PBEsol on r2SCAN+rVV10 geometries run on isolated slab with 5 metal-atom layers built from bulk P21/c HfO₂ in the (1̄11) orientation, 4 HF adsorbed on each surface per 44 Å² cell (remark: not checked against measurements) finished: surface energy γ (mean of both faces, relative to the crystal and free HF at 0 K) = -1.00 J/m2, formation energy relative to monoclinic P21/c bulk and gas-phase HF at 0 K = -273.1 meV per cation, reaction energy per HF taken up by the bare film (negative if exothermic) = -1.484 eV
r2SCAN+rVV10 run on a free-standing (110) film of 4 cation layers cut from α-PbO2-type (Pbcn) SnO2, indexed on a 4.7 × 5.7 × 5.2 Å cell, bare (remark: not checked against measurements) finished: interlayer spacing between cation layers 1 and 2 (numbered from the surface, averaged over both faces) = 3.622 angstrom, interlayer spacing between cation layers 2 and 3 (numbered from the surface, averaged over both faces) = 3.623 angstrom
r2SCAN+rVV10 run on AlN (wurtzite), Hf content 6.25% of cation sites, compensating cation vacancies 2.08% of cation sites, (0001) film, +1% biaxial strain, one Al₄₄Hf₃N₄₈ SQS, single-domain (remark: not checked against measurements) finished: piezoelectric tensor component e33 = 1.95 C m⁻², piezoelectric tensor component e31 = -0.52 C m⁻², piezoelectric tensor component e15 = -0.25 C m⁻², e31,eff of a substrate-clamped thin film = -1.24 C m⁻²
ωB97M-V//ωB97X-D3(BJ) run on gaseous Ir(OH)⁺, cation of: hydroxoiridium finished: multiplicity of the most stable spin state = 4
LC-ωPBE-D3(BJ)/SMD//B3LYP-D4 with no outer waters and a literature proton hydration energy run on the aqueous equilibrium [Ga(C2O4)(H2O)4]⁺ ⇌ [Ga(C2O4)(OH)(H2O)3] + H⁺, ligand, in any protonation state: oxalate (remark: the same calculation in ωB97M-V/SMD missed its lab check; the method's mean absolute error on like measurements is 4.1 log units) finished: acid dissociation exponent at 25 °C = 0.9
scalar-relativistic LDA run on pair of neutral K and Zn atoms in vacuum, most stable electronic state found, E = 0 for the dissociated atoms (remark: not checked against measurements) finished: interaction energy at a separation of 1.1 Å = 55.58 eV, interaction energy at a separation of 1.2 Å = 37.23 eV, interaction energy at a separation of 1.3 Å = 25.22 eV, interaction energy at a separation of 1.4 Å = 17.40 eV, interaction energy at a separation of 1.5 Å = 12.28 eV, interaction energy at a separation of 1.6 Å = 8.891 eV
r2SCAN run on low-density amorphous InGaZnO₄ (5.24 g/cm³), In atom (neighbours O at 2.13, 2.14, 2.15 and 2.33 Å; nearest metal Ga at 3.05 Å; 3.02 Å from the defect) with the most spin in its sphere at an O vacancy holding two H (charge +1; as one H on metal and a hydroxyl; the missing O was bonded to 1 In, 1 Ga and 1 Zn; nearest metals Ga at 1.7 Å, Zn at 2.0 Å, Zn at 2.9 Å, In at 3.0 Å and In at 3.6 Å) (remark: a learned potential made the glass) finished: s-channel spin population in the atom's projector augmented-wave sphere = 0.156 electrons, p-projected spin density integrated over the atomic PAW sphere = 0.061 electrons, d-orbital spin population in the atom's PAW sphere = 0.001 electrons
LAK on r2SCAN geometries run on non-crystalline In–Ga–Zn oxide with [In]:[Ga]:[Zn] = 3:1:2, In atom (bonded to 7 O; 3.87 Å from the defect) at an O vacancy (charge +2; the missing O was bonded to 2 In and 2 Zn; nearest metals Zn at 1.9 Å, In at 2.2 Å, In at 2.3 Å, Zn at 2.5 Å and In at 3.6 Å) (remark: such values missed their lab check, which had only other elements; a learned potential made the glass) finished: QCC C_Q for In-115 = -258 MHz
r2SCAN run on glassy Ga₂O₃, H atom (neighbours Ga at 1.71 Å (which has 3 O), Ga at 1.74 Å (4 O); nearest O at 2.50 and 2.58 Å) at an O vacancy holding one H (charge 0; as H on metal; the missing O was bonded to 3 Ga; nearest metals Ga at 1.8 Å, Ga at 1.8 Å, Ga at 1.9 Å, Ga at 3.1 Å and Ga at 3.7 Å) (remark: a learned potential made the glass; this form is never the stable one in HSE06) finished: s-channel spin population in the atom's projector augmented-wave sphere = 0.000 electrons
PBE0-D3(BJ) run on gas-phase reaction TaCl2(OiPr)3 → TaCl2(OiPr)2 + OiPr finished: Ta-O bond distance to the departing ligand in the reactant complex = 1.849 angstrom, total Wiberg-Mayer bond order to the dissociating ligand = 1.08, relaxed bond stiffness (inverse compliance) of the bond being cleaved = 434 N/m, atoms-in-molecules (AIM) charge on the leaving ligand in the reactant = -0.53 e, electronic dissociation energy to unrelaxed fragments = 511 kJ/mol
a collision-limit estimate on ωB97M(2)//PBE0-D3(BJ) run on the gas-phase reaction ZrF(NMe2)3 → Zr(NMe2)3 + F (remark: not checked against measurements) finished: upper limit of log10 k∞ (k∞ in s⁻¹) at 200 °C = -55.7, upper limit of log10 k∞ (k∞ in s⁻¹) at 300 °C = -43.0, upper limit of log10 k∞ (k∞ in s⁻¹) at 400 °C = -34.1
PBEsol run on monoclinic (P21/c) HfO2 with La on 6.25% of the cation sites, compensating vacancies on 1.56% of the O sites and uncompensated vacancies on 1.56% of the O sites, stress-free, one quasi-random Hf30La2O62 cell (remark: not checked against measurements) finished: smallest pseudocubic lattice constant = 5.109 angstrom, second-longest pseudocubic lattice parameter = 5.207 angstrom, pseudocubic long-axis length = 5.281 angstrom